When a Cl atom (in Cl4Ta; bonded to Ta, and to Ta of the surface; one of 2 alike) of the adsorbed product of the step TaCl5 → TaCl4* + Cl* on adsorbate-free Ta (110) facet (surface coverage 0.81 nm⁻²) is calculated with r²SCAN on r²SCAN+rVV10 geometries (remark: the product may have lower forms), the Bader charge of Cl (ground state) is -0.67 e, the Bader charge of Cl (with the core hole, counting its charge) is -0.10 e and the adsorbate's gain of Bader electrons with the core hole (which overstates the charge transfer) is 0.69.
When a Cl atom (bonded to In, and to Hf of the surface) of intact adsorbed InCl3 on HfO2 (amorphous, 6.7 surface OH per nm²) (surface coverage 0.84 nm⁻²) is calculated with r²SCAN on r²SCAN+rVV10 geometries (remark: one small patch, and a learned potential made the glass), the Bader charge of Cl (ground state) is -0.67 e, the Bader charge of Cl (with the core hole, counting its charge) is 0.04 e and the adsorbate's gain of Bader electrons with the core hole (which overstates the charge transfer) is 0.20.
When a Cl atom (bonded to 4 Cu of the surface) of reacted SiH2Cl2 (split into ClH2Si (on Cu) and Cl (on Cu)) on adsorbate-free Cu (100) facet (surface coverage 0.99 nm⁻²) is calculated with r²SCAN on r²SCAN+rVV10 geometries (remark: other products may be lower), the Bader charge of Cl (ground state) is -0.57 e, the Bader charge of Cl (with the core hole, counting its charge) is -0.05 e and the adsorbate's gain of Bader electrons with the core hole (which overstates the charge transfer) is 0.55.
When a Cl atom (in ClTi; bonded to Ti, and to W of the surface) of the adsorbed product of the step TiCl2* → TiCl* + Cl* (earlier: TiCl4 dissociates at its bond to Cl, then the fragment gives Cl to the face) on adsorbate-free W (110) facet (surface coverage 0.88 nm⁻²) is calculated with r²SCAN on r²SCAN+rVV10 geometries (remark: the product may have lower forms), the Bader charge of Cl (ground state) is -0.66 e, the Bader charge of Cl (with the core hole, counting its charge) is -0.08 e and the adsorbate's gain of Bader electrons with the core hole (which overstates the charge transfer) is 0.69.
When interstitial chlorine diffusion in MoN (molybdenum mononitride) (space group Pnma, no. 62) (resting state Cl_N plus kicked-out N, rate-limiting saddle of three-dimensional migration, CN = 4 Mo + 5 N, off-lattice host Mo and N) is calculated with r2SCAN, the Bader charge of Cl is -0.53 e and the Bader volume of Cl is 13.1 Å³.
We ran r²SCAN on r²SCAN+rVV10 geometries on a Cl atom (bonded to Si) of intact adsorbed SiMe2Cl2 on clean NiSi(010) (Pnma setting, b the shortest axis) (surface coverage 0.89 nm⁻²) (remark: the thin slab distorts; the surface is metastable, as it has a lower form; at best metastable, as a reacted form is lower) and found that its Bader charge of Cl (ground state) is -0.76 e, its Bader charge of Cl (with the core hole, counting its charge) is -0.07 e and its adsorbate's gain of Bader electrons with the core hole (which overstates the charge transfer) is 0.32.